[DFT (PBEsol)] monoclinic InAlSe2 (indium aluminum selenide) (#15): average nearest-neighbor distance at the 2-coordinate Se site = 2.414 Å